DFT results

Crystal; Symmetry; Method; Result
Co2IrNi; F222, #22; r2SCAN meta-GGA; "near-Fermi-level density of states (DOS, window half-width ≈ 0.4 eV) 0.783 states/eV per atom; DOS spin polarization near EF -42.25 %; frequency of the highest optical mode at Γ in the computed cell 256.9 cm^-1; largest local magnetic moment (spin contribution) 2.053 μB; mixing enthalpy with respect to I41/amd IrCo and I41/amd NiCo -31.10 meV atom⁻¹"
Sn8Rh3Co; P422, #89; HSEsol; near-Fermi-level density of states (DOS, window half-width ≈ 0.4 eV) 0.302 states/eV per atom
Ga4Au5AgCa2; Immm, #71; r2SCAN+SOC; "near-Fermi-level density of states (DOS, window half-width ≈ 0.4 eV) 0.325 states/eV per atom; mixing enthalpy with respect to Cmmm CaAg3Ga2 and Cmmm CaAu3Ga2 -12.93 meV atom⁻¹"
In2PtPd; Immm, #71; optPBE-vdW; near-Fermi-level density of states (DOS, window half-width ≈ 0.4 eV) 0.382 states/eV per atom